Calculated properties

CsRbAuCl (space group R3m), (11-20) surface, 12.0 Å film by hybrid DFT (HSE06) -> electron affinity 1.61 eV
MnFe₂Ni (space group P3m1, No. 156), (112̄0) facet, 6.1 Å thick film by r²SCAN+rVV10 (remark: doubtful: the cells may differ in a second way, such as a distortion that only some of them made, so their differences needn't come from the stated change) -> surface energy 2.06 J/m2
Nb₂W₂Mo₃ (space group C2/m, No. 12) by PET-OMat-S (machine-learned potential) -> lowest optical phonon at the zone centre (negative if imaginary) 107.7 cm⁻¹
UIr2Si2 (space group P4/nmm), (100) surface, 8.1 Å film by hybrid DFT (HSE06) (remark: not the ground state) -> density of states within about 0.2 eV of the Fermi level 0.410 states/eV per atom, spin polarisation near the Fermi level -16.22 %, largest spin moment on one atom 2.096 μB